First-principles data

formula; space group; system; functional; remark; result
WC (tungsten carbide); P-6m2, #187; brittle cleavage parallel to the (01-12) crystallographic plane, WC prototype, cleavage through the 0.41 Å interlayer gap, complementary C and W terminations; r2SCAN; r2SCAN probably overstates the clean faces' magnetism; "rigid decohesion energy at an opening of 0.15 Å 0.386 J/m²; rigid decohesion energy at an opening of 0.3 Å 1.306 J/m²; rigid decohesion energy at an opening of 0.45 Å 2.481 J/m²; rigid decohesion energy at an opening of 0.53 Å 3.145 J/m²; rigid decohesion energy at an opening of 0.6 Å 3.726 J/m²; rigid decohesion energy at an opening of 0.8 Å 5.306 J/m²"
hydroxylated α-Al2O3(0001) termination with 15.3 μ-OH/nm²; -; "C atom (in C4H10AlO; bonded to 3 H and C; one of 2 alike) of the adsorbed product of the step O-AlEt2* + H2O2 → O-AlEt(OEt)* + H2O (earlier: AlEt3 monomer binds at O-H and loses Et as C2H6), 0.73 nm⁻² coverage"; HSE06 ΔSCF on r²SCAN+rVV10 geometries; "its lab check passed, but had no case like this; the product may have lower forms"; C 1s binding energy (referenced to the vacuum level of the adsorbate-free surface, calibrated to one measured line) 288.83 eV
the product complex of the gas-phase reaction Ru(cyclo[CHCHCHCHN])(EtCp) + Si(CH3)(OSiH3)3 → Ru(cyclo[CHCHCHCHN])(CH3) + Si(OSiH3)3(cyclo[C(CH2CH3)CHCHCHCH]); -; "singlet; second reactant: a molecular model of a methyl; surface modeled: a low-k organosilicate"; ωB97M-V//ωB97X-D3(BJ); not checked against measurements; enthalpy at 298 K with respect to the infinitely separated reactants 167.4 kJ/mol
BN; -; recoiling N atom, hexagonal BN structure, bonded to 3 B, 192-atom cell at 0 K, at r2SCAN+rVV10's lattice, kicked about 3° off [-1010], 3° from pointing at a bonded neighbour, on a line that passes 0.1 Å from the B atom 1.4 Å ahead, one trajectory after a recoil of 88.7 eV; HSE06 on r²SCAN geometries; not checked against measurements; highest potential energy of any trajectory frame, referenced to the ideal crystal 61.34 eV
α-quartz SiO2; P3221; Os on Si's site, charge -1, spin 3/2, about C2 symmetry, nucleus: Si with 4 O at 1.60 to 1.62 Å, 3.03 Å from the atom with the most spin, mean of 2 alike; DD-PBE0 on HSE06 geometries; the isotropic part lacks core polarization; "²⁹Si a_iso -3.24 MHz; anisotropic part b of the silicon-29 hyperfine interaction (where A∥ = a + 2b) -0.73 MHz"
bare amorphous InGaZnO4; -; etch step COF2(g) → COF (on 1 Ga and 1 O) + F (on 2 Zn), with the surface's O-Ga and In-O formed (COF2 breaking its C-F bond), 1.16 nm² cell; HSE06-D3(BJ)//r²SCAN+rVV10; "not checked against measurements; a higher saddle may lie on the way; one patch of a glass that a learned potential made; the path starts from an adduct; the saddle covers only a later part of the step; the saddle covers only part of the step"; reverse barrier 0.71 eV
In_6 on clean β-Mo2N(001); -; no reaction with the surface; r²SCAN+rVV10; "this method missed its lab check; a larger cell may hold a lower, longer shape; the slab's magnetism may be an artefact"; heaped or upright minus flat-lying energy difference 0.52 eV
tetragonal germanium dioxide; -; substitutional Pd impurity at the Ge site (Pd_Ge); HSE06; -; "highest stable charge q 0.00 e; lowest charge state that is stable -1 e"
4H-silicon carbide; -; substitutional N impurity at the C site neighboring a C-on-Si antisite defect (N_C–C_Si), 4H polytype, charge 0, spin 1/2, on the hexagonal site of C and the quasi-cubic site of Si, about Cs symmetry, nucleus: Si with 4 C at 1.88 to 1.94 Å, 3.05 Å from the atom with the most spin, mean of 2 alike; HSE06; the isotropic part lacks core polarization; "²⁹Si a_iso -19.9 MHz; anisotropic part b of the silicon-29 hyperfine interaction (where A∥ = a + 2b) -1.97 MHz"
hexagonal La2O3; P-3m1; Si on La's site next to a vacancy of O, charge 0, spin 1/2, on the O site with 4 La at a mean 2.39 Å, about Cs symmetry; PBEsol on HSE06 geometries; this charge is never the stable one; "total spin population on the La atoms 0.64 electrons; total spin population on the O atoms 0.35 electrons; total spin population on the Si atoms 0.01 electrons"
amorphous In-Ga oxide (In:Ga = 3:1); -; "O atom (bonded to 4 In; 2.70 Å from the defect) at interstitial H (charge -1; as H on metal; nearest metals In at 1.7 Å, In at 2.0 Å, In at 3.0 Å, In at 3.3 Å and In at 3.4 Å)"; LAK on r²SCAN geometries; "such values missed their lab check; a learned potential made the glass; usually not the lowest form at this charge"; ¹⁷O quadrupolar coupling constant C_Q -2.99 MHz
pristine m-HfO2(001); -; ordered monolayer of the carboxylic acid C7H5F9O2 (R-COOH → RCOO* + H*, R = 1H,1H,2H,2H-perfluorohexyl, H* on a surface anion), coverage 3.79 molecules nm⁻², 1 per surface cell; rev-vdW-DF2; "this kind of calculation missed its lab check; such changes were mostly too negative; the surface may rebuild to a lower form; includes a rearrangement of the surface"; change in work function after coating, taken as the vacuum-level step with band bending neglected -0.04 eV
bond-breaking step HCOOH* → HCOO* + hydrogen adatom on molybdenum (110) with a preadsorbed CH2CHCH2 density of 2.7 nm⁻²; -; in-plane cell area 1.12 nm²; harmonic transition-state theory on RPBE//rev-vdW-DF2; further bonds break past the saddle; "log10 of the forward rate constant in s⁻¹ at 200 °C 10.4; log10 of the forward rate constant in s⁻¹ at 300 °C 10.9; log10 of the forward rate constant in s⁻¹ at 400 °C 11.3; log10(k_rev/s⁻¹) at 300 °C, per site at unit coverages -0.7"
Si3H8(a) → SiH3SiHSiH3(a) + H(a) on Si-terminated NbSi2(10-12) predosed to a coverage of 5.2 I atoms/nm²; -; in-plane cell area 1.53 nm²; RPBE//rev-vdW-DF2; "an adsorbed state may be short-lived; the layer rearranges into a higher form than its reference, and a lower one may exist; the reactant is unbound in this method, so this means little"; energy barrier for the surface reaction from the adsorbed initial state 0.73 eV
Si(OH)F2-CH3 + H2O reaction (aqueous, NH3-assisted, Si-C cleavage, low-k OSG cluster model); -; 1 M etchant, 3 more waters treated explicitly, associative channel; LC-ωPBE-D3(BJ)/SMD//B3LYP-D4; "this method missed its lab check; the change with temperature is unreliable"; log10 of the reaction rate per bond in 1/s from the Eyring equation at 80 °C with 1 M etchant -10.5
amorphous In-Zn-O with In:Zn = 1:3; -; "Zn atom (bonded to 3 O; to 4 O without the defect; 1.77 Å from the defect) at an O vacancy (charge 0; the missing O was bonded to 4 Zn; nearest metals Zn at 1.6 Å, Zn at 1.8 Å, Zn at 1.9 Å, Zn at 2.1 Å and Zn at 3.5 Å)"; LAK on r²SCAN geometries; "such values missed their lab check; a learned potential made the glass"; electric quadrupole interaction constant C_Q(⁶⁷Zn) 12.7 MHz